Simulation summary

## amorphous In-Ga-Zn oxide (In:Ga:Zn = 4:1:1), In atom (bonded to 6 O; 3.28 Å from the defect) at interstitial H (charge -1; as a hydroxyl; nearest metals In at 2.6 Å, In at 2.7 Å, In at 2.8 Å, Zn at 3.2 Å and In at 3.2 Å)
r²SCAN results
remark: such values missed their lab check, which had only other elements; a learned potential made the glass; it may ionize in a larger cell; metals trap two of the electrons, and in HSE06 such forms are almost never as stable as charge +1
¹¹⁵In quadrupolar coupling constant C_Q: 136 MHz
η (EFG): 0.67

## oxidation of the Si-Si bond in the Si(OH)$_3$-Si(GeH$_3$)$_3$ cluster (a model for SiGe) by the HO$_2$⁻ anion in aqueous medium, 1 M etchant, +3 explicit H2O, multi-step oxidation
ωB97M-V/SMD//B3LYP-D4 results
remark: this method missed its lab check
Gibbs free energy of association of the separated reactants into the reactant complex at 25 °C: -18.2 kJ mol⁻¹
ΔG of TS1 for Si-O bond formation at 25 °C with respect to the separate reactants: 19.5 kJ mol⁻¹
G$_{rel}$ of the intermediate (adduct, 25 °C, separated reactants as reference): -3.8 kJ mol⁻¹
ΔG(isolated reactants → TS2) at 25 °C (Si-O formation, Si-Si and O-O cleavage and 2 H transfers in TS2): 23.6 kJ mol⁻¹
G(product complex) − G(separated reactants) at 25 °C: -526.3 kJ mol⁻¹

## the gas-phase abstraction Ga(C2H5)3 + F → Ga(C2H4)(C2H5)2 + HF
r²SCAN-D4//ωB97X-D3(BJ) results
ΔH of reaction at 298 K: -201.3 kJ mol⁻¹

## amorphous SiO$_2$ surface carrying 4.1 × 10¹⁴ OH/cm², band of the rock of CH3 bonded to Si (mixed with the antisymmetric Si-C stretch of CH3 bonded to Si; the lower in wavenumber of 2 such; one mode per cell) at the reacting site after the step O-H* + SiMe3(OEt) → O-SiMe2(OEt)* + CH4, simulation cell of 1.5 nm²
GGA-PBEsol results
remark: such values missed their lab check in r2SCAN+rVV10; one small patch, and a learned potential made the glass; the product may have lower forms
harmonic vibrational frequency: 666 1/cm

## clean m-HfO$_2$(-111), N atom (in C2H6N; bonded to 2 C, and to Hf of the surface; N-C 1.47 Å, N-surface Hf 2.14 Å) of the adsorbed product of the step Hf(NMe2)3* → Hf(NMe2)2* + NMe2* (earlier: Hf(NMe2)4 dissociates at its bond to NMe2), surface concentration Γ = 0.76 nm⁻²
PBEsol ΔSCF on r²SCAN+rVV10 geometries results
remark: not checked against measurements; the product may have lower forms
N 1s core-electron binding energy shift (ΔCEBE) relative to N coordinated by 2 C and one Hf in the free TDMAH molecule: 0.03 eV

## HCHO(ads) → HCO(ads) + H(ads) on acetylacetonate-covered Ru(0001) (2.5 ligands/nm²), 1.59 nm² cell, acac: acetylacetonate
r²SCAN+rVV10//rev-vdW-DF2 results
remark: the same calculation in rev-vdW-DF2 missed its lab check on clean surfaces' barriers; the clean surface's cell may differ in width
ΔE$_{TS}$ relative to the clean surface (gas-phase reference for both): 0.47 eV

## Ni adatom on Ni/Si-terminated δ-Ni2Si(101), without reconstruction, thermodynamically most stable termination
RPBE results
remark: the same calculation in r2SCAN missed its lab check on pure metals' adatoms; uses lower magnetic states in which it wasn't relaxed
migration energy E$_m$ for motion along [010]: 0.67 eV
diffusion activation energy parallel to [010], including the defect formation energy, for the stoichiometric crystal at 300 °C: 1.16 eV
barrier height for diffusion in the [010] direction (lowest metastable state on the path taken as zero): 0.21 eV

## adsorbate-free rutile-type SnO$_2$(110), ordered monolayer of C6H6O (R-OH → RO* + H*, R = phenyl, H* on a surface anion), packing density 2.33 molecules/nm², 1 per supercell
rev-vdW-DF2 results
remark: this kind of calculation missed its lab check; sensitive to the slab's thickness
coating thickness t (highest atom of the surface before coating to highest atom of the monolayer, H ignored): 2.6 Å

## rhombohedral GaInZnO$_4$ [R3m, #160], $\mathrm{Na_{Ga}}$, modeled as ordered, q = -2 defects at 1E20/cm³, no phonon scattering by electrons or holes
r²SCAN + T-matrix and Boltzmann transport results
remark: this method missed its lab check on dopants that give free carriers; the defect's scattering is probably a little low; the real, disordered material conducts heat much less well
lattice thermal conductivity along the c axis at 300 K: 15.2 W m-1 K-1

## non-crystalline Al$_2$O$_3$ carrying 7.2 OH per nm² of surface, surface O atom (bonded to 3 Al, and to Ti of the adsorbate; 1.8 Å below the adsorbate-free surface's top heavy atom) beside intact adsorbed Ti(OiPr)4, surface concentration Γ = 0.45 nm⁻²
PBEsol ΔSCF on r²SCAN+rVV10 geometries results
remark: its lab check passed, but had no case like this; one small patch, and a learned potential made the glass; the surface is metastable, as it has a lower form; a bond of the surface opens
O 1s core-level binding energy (CLBE, from the surface's pre-adsorption vacuum level, aligned to one measured peak): 536.33 eV
O 1s binding energy shift relative to the substrate peak: 0.29 eV

## aqueous conversion of [Bi(NO3)2(H2O)4]⁺ (distorted dodecahedral, singlet, ligand bound by 4 O) to [Bi(NO3)2(H2O)6]⁺ (dodecahedral, singlet, ligand bound by 2 O), balanced by liquid water; ligand, in any protonation state: nitrate
r²SCAN-D4/SMD//B3LYP-D4 with no outer waters results
remark: not checked against measurements
standard Gibbs energy change at 25 °C: 6.5 kJ mol⁻¹

## SiH$_4$ adsorbed on the PF$_3$-precovered (4.3 nm⁻²), Co/Si-terminated CoSi(100) surface, A = 1.17 nm²
optB88-vdW//rev-vdW-DF2 results
remark: the same calculation in rev-vdW-DF2 missed its lab check on clean surfaces
binding energy to the surface (negative if bound): -1.01 eV